LaCl₃ (10-10), top La atom (originally bonded to 8 Cl) carrying 1 NMe2 (the surface has 1 Cl fewer), 1.96 nm² surface cell; r2SCAN+rVV10; Bader charge of the La atom: 2.11 e; total net charge on the ligands (Bader): -0.59 e; Δz of the La atom (positive outward): 0.12 angstrom; shortest surface bond of the La atom: 2.90 angstrom; number of bonds still linking the La atom to the surface: 7